Simulation summary

With r2SCAN+rVV10, we obtain for the band of the O-H stretch of hydrogen-bonded OH bonded to Si (one mode per cell) at the reacting site before the step O-H* + (O)2MoCl3* → (O)3MoCl2* + HCl (earlier: MoCl5 binds at O-H and loses Cl as HCl, then the grafted group loses Cl as HCl to another O-H) on amorphous SiO2 with 4.1 OH per nm² (1.5 nm² cell) (remark: such values missed their lab check in r2SCAN+rVV10; one small patch, and a learned potential made the glass; noisy force constants) a harmonic wavenumber of 3620 cm-1 and a harmonic wavenumber with D in place of H of 2636 cm-1.
Calculations on a Ga atom (bonded to 4 O; 3.13 Å from the defect) at an O vacancy holding two H (charge 0; as two H on metals; the missing O was bonded to 3 In and 1 Ga; nearest metals Ga at 1.9 Å, In at 2.3 Å, In at 2.4 Å, In at 2.8 Å and Zn at 3.3 Å) in low-density amorphous InGaZnO$_{4}$ (5.53 g/cm³) with r2SCAN meta-GGA (remark: not checked against measurements; a learned potential made the glass; includes a lasting rearrangement of the glass; with the core hole its sign may differ) yield an initial-state Ga 1s binding-energy shift (relative to its element's mean in the defect-free film) of 0.01 eV and an initial-state Ga 1s binding-energy shift (relative to the same atom without the defect) of -0.06 eV.
With HSE06 hybrid DFT, we obtain for Te on Si's site near the interface of pseudomorphic Si0.75Ge0.25 on Si(001) (2.0 Å into the Si from interface 1, at a site bonded to 4 Si) (remark: one site in one model; this method missed its lab check) a transition level above valence band of Si (+1/0) of 1.00 eV and a transition level below conduction band of Si (+1/0) of 0.13 eV.
Calculations on the reaction SiH2Cl2* → SiHCl2* + H* on Si-terminated NbSi2(10-12) precovered with 7.8 CH3O per nm² (1.53 nm² cell) with RPBE//rev-vdW-DF2 (remark: the surface itself rearranges; the saddle has no imaginary mode on a rigid slab; the layer rearranges into a higher form than its reference, and a lower one may exist) yield a reverse activation barrier from the separately adsorbed products of 0.65 eV.
Calculations on gaseous HfF4(PH3) (name: tetrafluoro(phosphine)hafnium) with G0W0@ωB97X-D3(BJ)//ωB97X-D3(BJ) (remark: not checked against measurements) yield a binding energy of occupied level 1 (counted from the highest, with levels of like energy grouped) of 11.9 eV, a binding energy of occupied level 2 (counted from the highest, with levels of like energy grouped) of 14.3 eV, a binding energy of occupied level 3 (counted from the highest, with levels of like energy grouped) of 14.7 eV, a binding energy of occupied level 4 (counted from the highest, with levels of like energy grouped) of 15.2 eV, a binding energy of occupied level 5 (counted from the highest, with levels of like energy grouped) of 15.6 eV and a binding energy of occupied level 6 (counted from the highest, with levels of like energy grouped) of 15.7 eV.
With LC-ωPBE-D3(BJ)/SMD//B3LYP-D4, we obtain for the formation of Si(OH)$_{4}$ and GeF$_{3}$(OH) from H$_{2}$O and Si(OH)$_{3}$(OGeF$_{3}$) in aqueous solution (un-ionized molecules at 1 M in pure water, without explicit solvation) (remark: checked against only a few measurements) a Gibbs energy of reaction at 25 °C of -8.7 kJ/mol.
Calculations on solid Bi(C9H18NSe2)3 (C9H18NSe2 has SMILES CCCCN(CCCC)C(=[Se])[Se-]) (molecular crystal, space group P-1, 4 formula units per primitive cell, an ordered model of a disordered crystal) with rev-vdW-DF2 yield a density of 1.983 g/cm³.
Calculations on a Si atom (bonded to 3 O at 1.65 to 1.68 Å and 1 Si at 2.38 Å; 1.3 Å from the defect's centre; 1.5 Å into the amorphous SiO2 from the interface) at an O vacancy (charge -1; spin moment 1 μB; 0.4 Å into the amorphous SiO2 from the interface) in a stack of SiO$_{2}$ on the Si$_{3}$N$_{4}$ substrate with HSE06 ΔSCF (remark: atoms' shifts narrowly missed their lab check; one small model of the interface; the mean of any spin-split line; the carrier is trapped on other atoms nearby; the frozen core made Si's shifts 12% too large in test molecules) yield a core-level Si 2p binding-energy shift (relative to the same atom without the defect) of -1.52 eV.
Calculations on an extra N atom in amorphous TaC (in one cell, at the highest saddle of the easiest endless path, with nearby atoms C 1.35, Ta 2.01, Ta 2.06 Å away) with r2SCAN meta-GGA (remark: a learned potential made the glass) yield an imaginary vibrational frequency of N in the fixed host (lowest of three modes) of 162 cm⁻¹, a vibrational frequency of N in the fixed host (middle of three modes) of 679 cm⁻¹ and a vibrational frequency of N in the fixed host (highest of three modes) of 958 cm⁻¹.
Calculations on the yttrium–vacancy complex ($\mathrm{Y_{Zr}}$–$\mathrm{V_{O}}$) in baddeleyite (ZrO$_{2}$) (minimum-energy configuration at every charge state) with r2SCAN meta-GGA (remark: not checked against measurements) yield a relaxation volume (charge -1, Fermi level at the valence band top) of 5.4 Å³, a relaxation volume (charge -1, Fermi level at the conduction band bottom) of 5.3 Å³, a slope of the formation energy with tensile biaxial strain in the (001) plane (charge -1, Fermi level at the valence band top) of -84 meV/% and a slope of the formation energy with tensile strain under uniaxial stress along [100] (charge -1, Fermi level at the valence band top) of -57 meV/%.
Calculations on In on La's site in rhombohedral LaAlO3 (space group R-3c) with DD-RSH-CAM (remark: r2SCAN misplaces the host's 4f levels; the host's gap may be too wide) yield a transition level above valence band (0/-2) of 4.25 eV and a transition level below conduction band (0/-2) of 2.17 eV.
With LAK ΔSCF on r2SCAN geometries, we obtain for an In atom (neighbours O at 2.12, 2.13, 2.15, 2.16 and 2.19 Å; H at 1.94 Å; nearest metal In at 2.98 Å; 1.94 Å from the defect) at an O vacancy holding one H (charge +1; as H on metal; the missing O was bonded to 4 In; nearest metals In at 2.1 Å, In at 2.3 Å, In at 2.5 Å, In at 2.6 Å and Ga at 3.3 Å) in amorphous In-Ga-Zn oxide (In:Ga:Zn = 4:1:1) (remark: not checked against measurements; a learned potential made the glass; without the cell's charged background, about 0.2 eV higher per unit of positive charge) a core-level In 3d binding-energy shift (relative to its element's mean in the defect-free film) of 0.15 eV.
With HSE06 hybrid DFT, we obtain for the calcium–lithium complex ($\mathrm{Ca_{Ga}}$–$\mathrm{Li_{Ga}}$) in beta-Ga$_{2}$O$_{3}$ (minimum-energy configuration at every charge state) (remark: not checked against measurements) a change in formation energy at a hydrostatic volume change of -1.5% (charge -1, Fermi level at the valence band top) of 190 meV, a change in formation energy at a hydrostatic volume change of +1.5% (charge -1, Fermi level at the valence band top) of -210 meV, a change in formation energy at -2% biaxial strain in the (001) plane (charge -1, Fermi level at the valence band top) of 520 meV, a change in formation energy at +2% biaxial strain in the (001) plane (charge -1, Fermi level at the valence band top) of -720 meV, a change in formation energy at -1% strain under uniaxial stress along [100] (charge -1, Fermi level at the valence band top) of 85 meV and a change in formation energy at +1% strain under uniaxial stress along [100] (charge -1, Fermi level at the valence band top) of -96 meV.
Calculations on a tin-for-selenium substitution ($\mathrm{Sn_{Se}}$) in Ge$_{4}$Se$_{3}$S (space group P-1, No. 2) (ordered alloy, Wyckoff position 2i, coordinated by 3 Ge at an average distance of 2.57 Å) with r2SCAN+rVV10 yield a Bader charge of the Sn atom (defect charge +4) of 0.78 e, a Bader charge of the Sn atom (defect charge +2) of 0.57 e, a Bader charge of the Sn atom (defect charge 0) of 0.25 e, a Bader charge of the Sn atom (defect charge -1) of 0.11 e and a Bader charge of the Sn atom (defect charge -2) of 0.02 e.
Calculations on the band of the rock of CH3 bonded to Si (the 2nd highest in wavenumber of 3 such; 2 modes per cell) at the reacting site before the step O-SiMe3* + ZnEt2 → O-ZnEt* + SiMe3Et (earlier: SiMe3(NMe2) binds at O-H and loses NMe2 as HNMe2) on hydroxylated alpha-Al$_{2}$O$_{3}$ (0001) carrying 15.3 × 10¹⁴ bridging OH/cm² (A$_{cell}$ = 1.4 nm²) with rev-vdW-DF2 (remark: such values missed their lab check in r2SCAN+rVV10) yield a harmonic wavenumber (intensity-weighted mean) of 742 cm-1.
Calculations on the reaction Si-N-H* + Ti(NMe2)4 → Si-N-Ti(NMe2)3* + HNMe2 (next cycle's ligand exchange; following N-H* + SiCl4 → N-SiCl3* + HCl and then N-SiCl3* + NH3 → N-SiCl2(NH2)* + HCl and then N-SiCl2(NH2)* + NH3 → N-SiCl(NH2)2* + HCl and then N-SiCl(NH2)2* + NH3 → N-Si(NH2)3* + HCl; the grafted Si is bonded to one NH of the surface) on β-Si3N4(0001) with 6.0 NH2 and 6.0 NH per nm² (1.50 nm² cell) with HSE06-D3(BJ)//r2SCAN+rVV10 with a ωB97M-V cluster correction (remark: not checked against measurements; includes a rearrangement after desorption) yield a desorption energy of the gaseous product of -0.26 eV.